{"compound": "Si(111) covered by 1 ML H (one per top Si atom)", "system": "etch step (*Si)GeH2F + HF(g) → *SiH + GeH2F2(g) (HF breaking the last Ge-Si back bond), surface area of 1.15 nm² per cell", "method": "HSE06-D3(BJ)//r²SCAN+rVV10", "remark": "not checked against measurements", "adsorption energy of the unreacted molecule (negative = exothermic) [eV]": -0.38, "energy of reaction between the separated reactants and the separated products [eV]": 0.03, "final-state energy before desorption, relative to the separated reactants [eV]": -0.12, "E_des of the gaseous product [eV]": 0.15}